| compound | case | method | result |
|---|---|---|---|
| transition state in the aqueous cleavage of the Y-O bond of Y(OH)2(H2O)-OSi(OH)3 (a cluster model of a silicate of Y) by water | 3 further explicit waters, in pure water, hydrolysis; at this point: Y-O breaks | B3LYP-D4/C-PCM | imaginary-mode frequency ν_i (magnitude) 93 cm-1 |
| transition state of the gas-phase oxidative addition Rh(C2H4)2(acac) + HF → RhH(C2H4)2(acac)F | singlet path; acac: acetylacetonate | ωB97X-D3(BJ) | absolute frequency of the imaginary mode 1039 cm-1; Hirshfeld fragment charge (first reactant) 0.27 e |